Calculated properties

| Compound | Method | Remark | Result |
|---|---|---|---|
| surface decomposition of Al(CH3)ClI* to Al(CH3)I* + Cl* on the Al termination of Al3Ti(110) | rev-vdW-DF2 | - | dTS(Al-Cl), breaking bond 3.37 Å; transition-state imaginary-mode wavenumber with immobile slab atoms, sign dropped 59 cm^-1; net Bader charge of the adsorbate at the transition state -1.27 e; zero-point energy correction to the forward activation energy -0.01 eV |
| scission of Al(CH3)ClI* into Al(CH3)I* and Cl* on γ-TiAl(110) terminated by Al | rev-vdW-DF2 | - | dTS(Al-Cl), breaking bond 3.28 Å; transition-state imaginary-mode wavenumber with immobile slab atoms, sign dropped 59 cm^-1; net Bader charge of the adsorbate at the transition state -1.31 e; zero-point energy correction to the forward activation energy -0.01 eV |
| AlH3Cl* → AlH3* + Cl* on Al/Ir-terminated IrAl(110) | rev-vdW-DF2 | - | dTS(Al-Cl), breaking bond 4.83 Å; transition-state imaginary-mode wavenumber with immobile slab atoms, sign dropped 57 cm^-1; net Bader charge of the adsorbate at the transition state 0.43 e; zero-point energy correction to the forward activation energy -0.03 eV |
| Al–Cl bond cleavage (Al(N(CH3)2)2Cl* → Al(N(CH3)2)2* + Cl*) on the Al/Ni termination of NiAl(110) | rev-vdW-DF2 | the saddle has no imaginary mode on a rigid slab | dTS(Al-Cl), breaking bond 2.80 Å; net Bader charge of the adsorbate at the transition state -0.39 e; zero-point energy correction to the forward activation energy -0.07 eV |